Computed values

| crystal | symmetry | method | result |
|---|---|---|---|
| CaHg3F8 | Pm-3m | HSE06 | calculated band gap 3.47 eV |
| In2Ga5P3As4 | R3m | SCAN+rVV10 | average volume per atom 23.0 Å³ per atom |